First-principles data

Crystal & Space group & Case & Functional & Remark & Density of states within about 0.4 eV of the Fermi level [states/eV per atom] \\
\hline
ordered Si$_{0.5}$Sn$_{0.5}$ & I$\bar{4}$m2, no. 119 & substitutional B on the Si site (B$_\text{Si}$) (next to 4 Si), B doping level: 6.67% & r2SCAN & doubtful & 0.143 \\